First-principles data

With BEEF-vdW, we obtain for Mo3Ti3CN2 (P31m, #157) a density of states within about 0.2 eV of the Fermi level of 0.407 states/eV per atom.